- Ga3La3O12V2 in Ia-3d: DFT-r2SCAN volume 13 Å³/atom
- La16Ni8O33 in I-4: DFT-r2SCAN bulk modulus 131 GPa